Calculated properties

- HfTiBr3Cl3 (space group P31m), superlattice with a 1 + 1 repeat: EV93 (remark: doubtful: the k-mesh, or the interpolation on it, may be too coarse) spin polarization P close to the Fermi level 62.44 %, largest local spin magnetic moment μ_spin 0.554 μB
- Mn2Ga2Se5, 2D sheet, parallel bilayer, Se-on-Ga stacking: r2SCAN+rVV10 (remark: doubtful) spin polarization P close to the Fermi level 68.21 %
- Hf2Zr2MnFe3 (space group P4mm), superlattice with a 2 + 2 repeat: DFT-PBEsol spin polarization P close to the Fermi level -7.82 %
- Ti3Pb (space group Pm-3n): HSE03 spin polarization P close to the Fermi level -5.68 %, largest local spin magnetic moment μ_spin 0.973 μB
- La2CoNi (space group P-6m2), 4 + 4 superlattice: DFT-PBEsol spin polarization P close to the Fermi level -9.55 %, largest local spin magnetic moment μ_spin 0.599 μB
- MoNi3 (space group P4/mmm): DFT-PBEsol (remark: doubtful) spin polarization P close to the Fermi level -12.76 %, largest local spin magnetic moment μ_spin 0.207 μB
- V4W2MnFe (space group Pmm2): DFT (r2SCAN) (remark: doubtful) spin polarization P close to the Fermi level 10.42 %, largest local spin magnetic moment μ_spin 2.579 μB
- Ti2ZnCdMg4 (space group P4/mmm), superlattice with a 1 + 1 repeat: hybrid DFT (HSE06) (remark: not the ground state) spin polarization P close to the Fermi level -40.83 %, largest local spin magnetic moment μ_spin 1.702 μB
- Y2FeAg (space group P4/mmm): DFT-PBEsol (remark: doubtful) spin polarization P close to the Fermi level -30.20 %
- NdCo2Cd (space group Pmma): DFT (r2SCAN) spin polarization P close to the Fermi level 12.39 %, largest local spin magnetic moment μ_spin 2.681 μB